[r2SCAN] Mg7In3 in C2/m: Re ε_r at 633 nm wavelength = -34, imaginary part of the dielectric constant at a wavelength of 633 nm = 19